Computed values

Compound, Case, Functional, Remark, Result
amorphous SiO2 with a surface OH density of 4.1 nm⁻², "C atom (in C3H9OSi; bonded to 3 H and Si; one of 2 alike) of the adsorbed product of the step O-H* + SiMe3(OMe) → O-SiMe2(OMe)* + CH4, coverage 0.69 × 10¹⁴ cm⁻²", PBEsol ΔSCF on r²SCAN+rVV10 geometries, "not checked against measurements; one small patch, and a learned potential made the glass; the surface is metastable, as it has a lower form; the product may have lower forms", core-level C 1s binding-energy shift (relative to C bonded to 3 H and Si in gaseous SiMe3(OMe)) 0.10 eV
"hydroxylated monoclinic HfO2(001), with 7.6 bridging OH per nm²", "C atom (in C6H17HfN2O; bonded to 3 H and C; one of 2 alike) of the adsorbed product of the step O-Hf(NEtMe)3* + H2O → O-Hf(NEtMe)2(OH)* + HNEtMe (earlier: Hf(NEtMe)4 binds at O-H and loses NEtMe as HNEtMe), coverage 0.95 per nm²", r²SCAN ΔSCF on r²SCAN+rVV10 geometries, not checked against measurements; the product may have lower forms, BE(C 1s) − BE(C 1s of C bonded to 3 H and one C in Hf(NEtMe)4 gas) -0.56 eV; initial-state part of the C 1s shift (relative to C bonded to 3 H and C in gaseous Hf(NEtMe)4) 0.39 eV; final-state (screening) part of the C 1s shift (relative to C bonded to 3 H and C in gaseous Hf(NEtMe)4) -0.95 eV
bare (0001)-oriented ruthenium surface, "C atom (bonded to 3 F and C; C-F 1.33 to 1.37 Å, C-C 1.50 Å) of intact adsorbed hexafluoroacetylacetone (enol), coverage 0.99 × 10¹⁴ cm⁻²", RPBE ΔSCF on r²SCAN+rVV10 geometries, not checked against measurements, "core-level C 1s binding-energy shift (relative to C bonded to 3 F and C in gaseous Hhfac, 1.34, 1.34, 1.34 and 1.52 Å from its heavy neighbours, after adding the adsorbate-free surface's work function) -2.46 eV"
bare (110)-oriented molybdenum surface, "C atom (bonded to H, N and C, and to 2 Mo of the surface) of intact adsorbed pyridine, coverage 0.89 × 10¹⁴ cm⁻²", PBEsol ΔSCF on r²SCAN+rVV10 geometries, not checked against measurements, "core-level C 1s binding-energy shift (relative to C bonded to H, N and C in gaseous pyridine, after adding the adsorbate-free surface's work function) -1.41 eV"